Computed values

Crystal, Case, Theory, Remark, Result
LaCl3 (10-10) surface, "ligand transfer Cl* + Sn(acac)2 → acac* + SnCl(acac), which hands acac to a top La atom (originally bonded to 8 Cl), periodic surface cell, 1.96 nm² in area", ωB97M-V//r2SCAN+rVV10, not checked against measurements, ΔE_min of the bound states found relative to the separated reactants -2.25 eV; reaction energy from the most stable bound state found to the separated products 1.48 eV
amorphous HfOF2, "ligand transfer F* + SiCl2(CH3)2 → Cl* + SiFCl(CH3)2, which hands Cl to a top Hf atom (originally bonded to 6 F), 1.39 nm² cell", HSE06-D3(BJ)//r2SCAN+rVV10, not checked against measurements; one site of one small amorphous model, ΔE_min of the bound states found relative to the separated reactants -1.40 eV; reaction energy from the most stable bound state found to the separated products 1.19 eV
β-ZrF4(100) with one added ZrF4 unit, "ligand transfer F* + AlCl(CH3)2 → Cl* + AlF(CH3)2, which hands Cl to the added Zr atom (originally bonded to 6 F; already with 1 Cl in place of as many F), 1.54 nm² cell", r2SCAN+rVV10, not checked against measurements, ΔE_min of the bound states found relative to the separated reactants -1.79 eV; reaction energy from the most stable bound state found to the separated products 2.07 eV
MgF2 (110) surface, "ligand transfer F* + SiCl3(CH3) → Cl* + SiFCl2(CH3), which hands Cl to a top Mg atom (originally bonded to 5 F), periodic surface cell, 1.58 nm² in area", rev-vdW-DF2//r2SCAN+rVV10, not checked against measurements, ΔE_min of the bound states found relative to the separated reactants -1.03 eV
a-AlOF, "ligand transfer F* + In(CH3)3 → CH3* + InF(CH3)2, which hands CH3 to a top Al atom (originally bonded to 4 F and 2 O), periodic surface cell, 1.39 nm² in area", r2SCAN+rVV10, not checked against measurements; one site of one small amorphous model; the starting site has a lower form, ΔE_min of the bound states found relative to the separated reactants -2.01 eV; reaction energy from the most stable bound state found to the separated products 2.99 eV
ZnF2(110), "ligand transfer F* + NbCl5 → Cl* + NbFCl4, which hands Cl to a top Zn atom (originally bonded to 5 F), 1.65 nm² cell", HSE06-D3(BJ)//r2SCAN+rVV10, not checked against measurements, ΔE_min of the bound states found relative to the separated reactants -1.85 eV
ScF3(100) at its fivefold site, "ligand transfer F* + GaCl3 → Cl* + GaFCl2, which hands Cl to a top Sc atom (originally bonded to 5 F), 1.62 nm² cell", HSE06-D3(BJ)//r2SCAN+rVV10, not checked against measurements, ΔE_min of the bound states found relative to the separated reactants -2.23 eV; reaction energy from the most stable bound state found to the separated products 2.70 eV